Calculated properties

- Ca1 Pt2 Sc1 Zn2 (P3̄m1, no. 164): r²SCAN hyperbolic bandwidth 0.11 eV, absorptive part ε2 of the interband dielectric function averaged from 800 to 2500 nm 20
- Au4 Ta1 (I4/mmm, no. 139): r²SCAN hyperbolic bandwidth 0.00 eV, absorptive part ε2 of the interband dielectric function averaged from 800 to 2500 nm 33